DFT results

Task: estimate the rev-vdW-DF2 result for solid Zr(CH2tBu)(C5H5)2(Me) (CH2tBu has SMILES CC(C)(C)[CH2-]) (molecular crystal, space group Pbca, 8 formula units per primitive cell).
Answer: Zr-C bond length (avg.) 2.498 angstrom, shortest intermolecular C···H distance 2.64 angstrom, shortest intermolecular hydrogen–hydrogen contact distance 2.10 angstrom and shortest intermolecular carbon–carbon contact distance 3.54 angstrom